r²SCAN+rVV10 predicts that a C atom (bonded to H and 2 C, and to Mo of the surface; one of 2 alike) of intact adsorbed CpH on bare Mo(110) (coverage 0.89 per nm²) has a bond length d(C-H) of 1.09 angstrom, a lower end of the C–C bond-length range of 1.43 angstrom, a longest C-C bond distance of 1.46 angstrom, an adsorbate–surface C–Mo bond length of 2.24 angstrom and a vertical position with respect to the top non-H surface atom prior to adsorption of 2.3 angstrom.
r²SCAN+rVV10 gives a C atom (in C3H7AlO; bonded to 3 H and C; 1.6 Å above the adsorbate-free surface's top heavy atom) of the adsorbed product of the step O-H* + O-AlMe(OiPr)* → (O)2Al(OiPr)* + CH4 (earlier: AlMe2(OiPr) monomer binds at O-H and loses Me as CH4) on amorphous Ta2O5 bearing 4.7 OH groups per square nanometer (coverage 0.79 × 10¹⁴ cm⁻²) (remark: one small patch, and a learned potential made the glass; the surface is metastable, as it has a lower form; the product may have lower forms) a bond length d(C-H) of 1.09 angstrom and a C-C bond distance of 1.52 angstrom.